First-principles data

| Crystal | Symmetry | Functional | Result |
|---|---|---|---|
| CoZn3 | No. 194 | DFT (r2SCAN) | r²SCAN-calculated μ_0M_s 0.00 T |
| Heusler Pd2MnIn | - | DFT (r2SCAN) | bulk modulus 137 GPa |